First-principles data

The reaction PH3(g) → PH2* + H* (dissociative adsorption; PH2 goes to the Al atom and H to the As atom) at two bonded surface atoms (bare Al and bare As) on clean GaAs(110) (1.35 nm² cell) was studied in r2SCAN+rVV10, where its transition-state Bader charge of the reacting As atom equals -0.90 e, its transition-state Bader charge of the reacting Al atom equals 2.09 e, its transition-state Bader charge of the reacting P atom equals 0.51 e and its transition-state Bader charge of the reacting H atom equals 0.02 e.